Simulation summary

formula  symmetry  case  functional  remark  result
Ni₂FeCo  Pmmm, #47  -  MACE-MPA-0 (machine-learned potential)  not the ground state  Hill-averaged shear modulus GH 101.3 GPa; modulus of elasticity (Hill average) 260.4 GPa; maximum phonon frequency at Γ (simulation cell) 279.2 cm^-1; Poisson's ratio from the Hill-averaged bulk and shear moduli 0.286; polycrystalline longitudinal sound velocity 6.265 km s⁻¹; transverse wave speed cT in a polycrystalline solid 3.432 km s⁻¹
PdCo  P-6m2, #187  -  EAM (force field)  -  average volume per atom 13 Å3/atom
HfZrO4  P-4m2  +0.8% biaxial strain in the (001) plane  GGA-PBE  without LO-TO splitting  highest-frequency Γ mode without LO–TO splitting 623 cm^-1
titanium dibromide  -  two-dimensional crystal, -1.2% uniaxial strain along a shortest lattice vector  r2SCAN+rVV10  -  computed band gap Eg 0.4 eV
Hg₃SeTe₂  P3m1, #156  -  Stillinger-Weber (force field)  -  bulk modulus B 45 GPa
TiKO₃  P4mm, #99  -  r2SCAN+rVV10  -  average volume per atom 15 Å3/atom
LaScO3  P-3m1  -  GGA-PBEsol  -  hole effective mass (harmonic mean over directions) 3.490 m_0
SnHf₂Sr₃O₉  P4/mmm, #123  +3.6% shear strain between [110] and [001]  PET-MAD-S 1.6+D3(BJ) (machine-learned potential)  -  E_strain 4.789 meV atom⁻¹; shearing stress (τ) 3.119 GPa
TaTiW5Mo  R3m  -  PET-OMat-S (machine-learned potential)  without LO-TO splitting  highest-frequency Γ mode without LO–TO splitting 273 cm^-1
Pt2GeSi  P21/m  +1% biaxial strain in the (001) plane, other dimensions held  GGA-PBEsol  -  computed band gap Eg 0.0 eV
Fe2CoPdB2  Pma2  on the lattice of Fe2CoNiB2  GGA-PBEsol  -  density of states within about 0.4 eV of the Fermi energy 0.845 states/eV per atom; spin polarisation near the Fermi level -20.11 %; maximum atom-resolved spin moment 1.810 Bohr magnetons
lanthanum oxyiodide  P4/nmm, #129  -  PBE+D3(BJ)  -  electron effective mass 0.78 m_0